DFT results

WC gives the (100) surface of PdNiSi2 (space group P21) (9.1 Å film) a density of states within about 0.2 eV of the Fermi level of 0.388 states/eV per atom.